[G0W0@ωB97X-D3(BJ)//ωB97X-D3(BJ)] gaseous ZnCl(hmds), name: (bis(trimethylsilyl)amido)chlorozinc (remark: not checked against measurements): binding energy of occupied level 20 (counted from the highest, with levels of like energy grouped) = 23.0 eV, binding energy of occupied level 21 (counted from the highest, with levels of like energy grouped) = 24.3 eV, binding energy of occupied level 22 (counted from the highest, with levels of like energy grouped) = 25.0 eV